* L12 Pt3Ga (Pm-3m): WC lowest zone-center optical phonon frequency (negative if imaginary) 88.07 cm⁻¹
* LiLa2AuO2Se2 (P-4m2): TM atomic volume 18.8 Å³ per atom
* tetragonal BeCd4Se5 (I-4, No. 82), at the lattice parameters of BeHg4Se5: MGGAC theoretical direct band gap 2.185 eV
* cubic Al4N3P (P-43m, No. 215), (001) biaxial strain, ε = +2.25%: DFT-r2SCAN D_calc 2.927 g/cc, mean nearest-neighbour distance 2.004 Å, shortest P–neighbor distance in the first coordination shell 2.207 Å, distance from P to its farthest first-shell neighbor 2.207 Å, perpendicular strain ε⊥ along the (001) normal -2.357 %
* rhombohedral Al4C3, (10-10) biaxial strain, ε = -1%: DFT-PBEsol theoretical direct band gap 1.853 eV
* triclinic LiF2 (P-1, No. 2): DFT-PBEsol (remark: without LO-TO splitting) maximum zone-center phonon frequency (no LO-TO splitting) 743 cm⁻¹
* Mn5HgS2Te4 (P3m1): PBEsol+SOC (remark: not the ground state) magnetization M 2.07 μB per atom
* orthorhombic Cu2SnS3 (Imm2, No. 44), at 6 gigapascals: DFT-r2SCAN (remark: without LO-TO splitting) maximum zone-center phonon frequency (no LO-TO splitting) 382 cm⁻¹